First-principles data

We ran DFT (PBEsol) on interstitial H at the (211) twin boundary in C11b WSi2 (one solute atom per 0.85 nm²) (remark: not checked against measurements) and found that its Rice-Wang change in work of separation per solute atom, solute at its most stable site on either fracture surface (negative if embrittling) is -1.09 eV.